First-principles data

1. LiCu2Sn in P6_3/mmc, hexagonal, r2SCAN structure: r2SCAN with spin–orbit coupling specific Sharvin conductance, (0001) plane 0.587 ×10¹⁵ S/m², specific Sharvin conductance, (10-10) plane 0.537 ×10¹⁵ S/m², specific Sharvin conductance, (11-20) plane 0.536 ×10¹⁵ S/m², specific Sharvin conductance, (10-11) plane 0.553 ×10¹⁵ S/m²
2. V2AlC MAX phase in P63/mmc: DFT (PBEsol) (remark: not checked against measurements) specific Sharvin conductance, (0001) plane 0.344 ×10¹⁵ S/m², specific Sharvin conductance, (10-10) plane 0.726 ×10¹⁵ S/m², specific Sharvin conductance, (11-20) plane 0.722 ×10¹⁵ S/m², specific Sharvin conductance, (10-11) plane 0.717 ×10¹⁵ S/m², orientation-averaged ballistic conductance per unit area 0.622 ×10¹⁵ S/m²
3. MgAl2 in I4_1/amd, tetragonal, r2SCAN structure: DFT (r2SCAN) specific Sharvin conductance, (001) plane 0.912 ×10¹⁵ S/m², specific Sharvin conductance, (100) plane 1.00 ×10¹⁵ S/m², specific Sharvin conductance, (110) plane 1.04 ×10¹⁵ S/m², specific Sharvin conductance, (101) plane 0.997 ×10¹⁵ S/m², specific Sharvin conductance, (111) plane 1.03 ×10¹⁵ S/m²
4. ZrIrSn in P-62m, hexagonal, r2SCAN structure: DFT (r2SCAN) specific Sharvin conductance, (0001) plane 0.358 ×10¹⁵ S/m², specific Sharvin conductance, (10-10) plane 0.0413 ×10¹⁵ S/m², specific Sharvin conductance, (11-20) plane 0.0418 ×10¹⁵ S/m², specific Sharvin conductance, (10-11) plane 0.310 ×10¹⁵ S/m²
5. Ni2SnP in Pnma, orthorhombic, r2SCAN structure, axes b < c < a: DFT (PBEsol) specific Sharvin conductance, (001) plane 0.344 ×10¹⁵ S/m², specific Sharvin conductance, (100) plane 0.397 ×10¹⁵ S/m², specific Sharvin conductance, (010) plane 0.627 ×10¹⁵ S/m², specific Sharvin conductance, (110) plane 0.634 ×10¹⁵ S/m², specific Sharvin conductance, (101) plane 0.358 ×10¹⁵ S/m², specific Sharvin conductance, (011) plane 0.577 ×10¹⁵ S/m²
6. WAlB in Cmcm, orthorhombic: DFT (PBEsol) (remark: not checked against measurements) specific Sharvin conductance, (111) plane 0.394 ×10¹⁵ S/m², orientation-averaged ballistic conductance per unit area 0.342 ×10¹⁵ S/m²
7. Y2AlGe3 in Pnma, r2SCAN structure, axes b < a < c: LAK specific Sharvin conductance, (001) plane 0.178 ×10¹⁵ S/m², specific Sharvin conductance, (100) plane 0.375 ×10¹⁵ S/m², specific Sharvin conductance, (010) plane 0.190 ×10¹⁵ S/m², specific Sharvin conductance, (110) plane 0.276 ×10¹⁵ S/m², specific Sharvin conductance, (101) plane 0.358 ×10¹⁵ S/m², specific Sharvin conductance, (011) plane 0.189 ×10¹⁵ S/m²
8. gamma-TiAl in P4/mmm, tetragonal: r2SCAN with spin–orbit coupling (remark: not checked against measurements) specific Sharvin conductance, (001) plane 0.707 ×10¹⁵ S/m², specific Sharvin conductance, (100) plane 0.838 ×10¹⁵ S/m², specific Sharvin conductance, (110) plane 0.852 ×10¹⁵ S/m², specific Sharvin conductance, (101) plane 0.838 ×10¹⁵ S/m², specific Sharvin conductance, (111) plane 0.853 ×10¹⁵ S/m², orientation-averaged ballistic conductance per unit area 0.827 ×10¹⁵ S/m²
9. V3B4 in Immm, r2SCAN structure, axes a < b < c: DFT (PBEsol) specific Sharvin conductance, (001) plane 0.749 ×10¹⁵ S/m², specific Sharvin conductance, (100) plane 0.919 ×10¹⁵ S/m², specific Sharvin conductance, (010) plane 0.807 ×10¹⁵ S/m², specific Sharvin conductance, (110) plane 0.824 ×10¹⁵ S/m², specific Sharvin conductance, (101) plane 0.912 ×10¹⁵ S/m², specific Sharvin conductance, (011) plane 0.805 ×10¹⁵ S/m²
10. Zr5Rh2In4 in Pbam, orthorhombic, r2SCAN structure, axes c < a < b: r2SCAN with spin–orbit coupling specific Sharvin conductance, (111) plane 0.331 ×10¹⁵ S/m²
11. LaRh2Si2 in I4/mmm, tetragonal, r2SCAN structure: LAK specific Sharvin conductance, (001) plane 0.556 ×10¹⁵ S/m², specific Sharvin conductance, (100) plane 0.390 ×10¹⁵ S/m², specific Sharvin conductance, (110) plane 0.380 ×10¹⁵ S/m², specific Sharvin conductance, (101) plane 0.434 ×10¹⁵ S/m², specific Sharvin conductance, (111) plane 0.408 ×10¹⁵ S/m²
12. C49-TiSi2, r2SCAN structure, axes a < c < b: DFT (r2SCAN) specific Sharvin conductance, (001) plane 0.375 ×10¹⁵ S/m², specific Sharvin conductance, (100) plane 0.362 ×10¹⁵ S/m², specific Sharvin conductance, (010) plane 0.218 ×10¹⁵ S/m², specific Sharvin conductance, (110) plane 0.356 ×10¹⁵ S/m², specific Sharvin conductance, (101) plane 0.379 ×10¹⁵ S/m², specific Sharvin conductance, (011) plane 0.368 ×10¹⁵ S/m²
13. tetragonal TiBe12, r2SCAN structure: LAK specific Sharvin conductance, (001) plane 0.798 ×10¹⁵ S/m², specific Sharvin conductance, (100) plane 0.476 ×10¹⁵ S/m², specific Sharvin conductance, (110) plane 0.503 ×10¹⁵ S/m², specific Sharvin conductance, (101) plane 0.741 ×10¹⁵ S/m², specific Sharvin conductance, (111) plane 0.707 ×10¹⁵ S/m²
14. NbAu2 in P6/mmm, hexagonal: LAK (remark: not checked against measurements; the lattice has imaginary phonons at 295 K in one or more functionals) specific Sharvin conductance, (0001) plane 0.599 ×10¹⁵ S/m², specific Sharvin conductance, (10-10) plane 0.262 ×10¹⁵ S/m², specific Sharvin conductance, (11-20) plane 0.268 ×10¹⁵ S/m², specific Sharvin conductance, (10-11) plane 0.548 ×10¹⁵ S/m², orientation-averaged ballistic conductance per unit area 0.430 ×10¹⁵ S/m²
15. Sc3RhC4 in Immm, r2SCAN structure, axes a < b < c: DFT (r2SCAN) (remark: the lattice has imaginary phonons at 295 K in one or more functionals) specific Sharvin conductance, (111) plane 0.488 ×10¹⁵ S/m²
16. MnP-type IrSi in Pnma, orthorhombic: r2SCAN with spin–orbit coupling (remark: not checked against measurements; the lattice has imaginary phonons at 295 K in one or more functionals) specific Sharvin conductance, (111) plane 0.563 ×10¹⁵ S/m², orientation-averaged ballistic conductance per unit area 0.432 ×10¹⁵ S/m²
17. delta-Ni5Ga3, r2SCAN structure, axes c < a < b: LAK specific Sharvin conductance, (001) plane 0.580 ×10¹⁵ S/m², specific Sharvin conductance, (100) plane 0.643 ×10¹⁵ S/m², specific Sharvin conductance, (010) plane 0.466 ×10¹⁵ S/m², specific Sharvin conductance, (110) plane 0.561 ×10¹⁵ S/m², specific Sharvin conductance, (101) plane 0.586 ×10¹⁵ S/m², specific Sharvin conductance, (011) plane 0.570 ×10¹⁵ S/m²
18. tetragonal WB, r2SCAN structure: r2SCAN with spin–orbit coupling specific Sharvin conductance, (001) plane 0.544 ×10¹⁵ S/m², specific Sharvin conductance, (100) plane 0.752 ×10¹⁵ S/m², specific Sharvin conductance, (110) plane 0.721 ×10¹⁵ S/m², specific Sharvin conductance, (101) plane 0.749 ×10¹⁵ S/m², specific Sharvin conductance, (111) plane 0.721 ×10¹⁵ S/m²
19. NbNiP2 in Pnma, orthorhombic, r2SCAN structure, axes b < a < c: LAK specific Sharvin conductance, (111) plane 0.294 ×10¹⁵ S/m²
20. BaRu2Ge2 in Fddd, orthorhombic, r2SCAN structure, axes a < b < c: r2SCAN with spin–orbit coupling specific Sharvin conductance, (001) plane 0.0922 ×10¹⁵ S/m², specific Sharvin conductance, (100) plane 0.141 ×10¹⁵ S/m², specific Sharvin conductance, (010) plane 0.177 ×10¹⁵ S/m², specific Sharvin conductance, (110) plane 0.145 ×10¹⁵ S/m², specific Sharvin conductance, (101) plane 0.131 ×10¹⁵ S/m², specific Sharvin conductance, (011) plane 0.148 ×10¹⁵ S/m²
21. Ca2AgSi3 in Fmmm, orthorhombic, r2SCAN structure, axes a < b < c: LAK specific Sharvin conductance, (111) plane 0.107 ×10¹⁵ S/m²
22. Y2Rh3Sn5 in Cmc2_1, orthorhombic, r2SCAN structure, axes a < c < b: DFT (r2SCAN) specific Sharvin conductance, (111) plane 0.467 ×10¹⁵ S/m²
23. HfSb2 in P4/nmm, tetragonal, r2SCAN structure: DFT (PBEsol) specific Sharvin conductance, (001) plane 0.217 ×10¹⁵ S/m², specific Sharvin conductance, (100) plane 0.494 ×10¹⁵ S/m², specific Sharvin conductance, (110) plane 0.452 ×10¹⁵ S/m², specific Sharvin conductance, (101) plane 0.456 ×10¹⁵ S/m², specific Sharvin conductance, (111) plane 0.438 ×10¹⁵ S/m²
24. Na2Tl in C222_1, orthorhombic, r2SCAN structure, axes a < c < b: DFT (PBEsol) specific Sharvin conductance, (111) plane 0.0663 ×10¹⁵ S/m²
25. ZrPdGe in Pnma, orthorhombic, r2SCAN structure, axes b < a < c: DFT (r2SCAN) (remark: its Fermi surface is small, so slight doping could change this greatly) specific Sharvin conductance, (001) plane 0.0363 ×10¹⁵ S/m², specific Sharvin conductance, (100) plane 0.0349 ×10¹⁵ S/m², specific Sharvin conductance, (010) plane 0.0506 ×10¹⁵ S/m², specific Sharvin conductance, (110) plane 0.0484 ×10¹⁵ S/m², specific Sharvin conductance, (101) plane 0.0361 ×10¹⁵ S/m², specific Sharvin conductance, (011) plane 0.0479 ×10¹⁵ S/m²
26. ZrCuSi in Pnma, orthorhombic, r2SCAN structure, axes b < a < c: DFT (r2SCAN) specific Sharvin conductance, (001) plane 0.323 ×10¹⁵ S/m², specific Sharvin conductance, (100) plane 0.471 ×10¹⁵ S/m², specific Sharvin conductance, (010) plane 0.344 ×10¹⁵ S/m², specific Sharvin conductance, (110) plane 0.370 ×10¹⁵ S/m², specific Sharvin conductance, (101) plane 0.431 ×10¹⁵ S/m², specific Sharvin conductance, (011) plane 0.345 ×10¹⁵ S/m²
27. Nb5Ni4P4 in I4/m, tetragonal, r2SCAN structure: LAK specific Sharvin conductance, (001) plane 0.346 ×10¹⁵ S/m², specific Sharvin conductance, (100) plane 0.307 ×10¹⁵ S/m², specific Sharvin conductance, (110) plane 0.311 ×10¹⁵ S/m², specific Sharvin conductance, (101) plane 0.340 ×10¹⁵ S/m², specific Sharvin conductance, (111) plane 0.335 ×10¹⁵ S/m²
28. TaRuB in Pmma, orthorhombic, r2SCAN structure, axes b < c < a: hybrid DFT (HSE06) specific Sharvin conductance, (001) plane 0.181 ×10¹⁵ S/m², specific Sharvin conductance, (100) plane 0.319 ×10¹⁵ S/m², specific Sharvin conductance, (010) plane 0.786 ×10¹⁵ S/m², specific Sharvin conductance, (110) plane 0.761 ×10¹⁵ S/m², specific Sharvin conductance, (101) plane 0.232 ×10¹⁵ S/m², specific Sharvin conductance, (011) plane 0.706 ×10¹⁵ S/m²
29. LiPdIn2 in Fm-3m, cubic, r2SCAN structure: r2SCAN with spin–orbit coupling specific Sharvin conductance, (001) plane 0.594 ×10¹⁵ S/m², specific Sharvin conductance, (110) plane 0.604 ×10¹⁵ S/m², specific Sharvin conductance, (111) plane 0.631 ×10¹⁵ S/m²
30. Zr5Sn3S in P6_3/mcm, hexagonal, r2SCAN structure: DFT (PBEsol) specific Sharvin conductance, (0001) plane 0.340 ×10¹⁵ S/m², specific Sharvin conductance, (10-10) plane 0.197 ×10¹⁵ S/m², specific Sharvin conductance, (11-20) plane 0.203 ×10¹⁵ S/m², specific Sharvin conductance, (10-11) plane 0.301 ×10¹⁵ S/m²
31. CrB-type CaSi: TASK (remark: not checked against measurements) specific Sharvin conductance, (111) plane 0.221 ×10¹⁵ S/m², orientation-averaged ballistic conductance per unit area 0.194 ×10¹⁵ S/m²
32. ZrOs in Pm-3m, cubic, r2SCAN structure: LAK specific Sharvin conductance, (001) plane 0.326 ×10¹⁵ S/m², specific Sharvin conductance, (110) plane 0.334 ×10¹⁵ S/m², specific Sharvin conductance, (111) plane 0.339 ×10¹⁵ S/m²